Crystal	Symmetry	Method	Energy to give off O2 [eV per molecule]	Mass that the first step gives off as O2 [%]
Fr2KMnO4	P21/m, no. 11	r2SCAN+U	6.02	2.6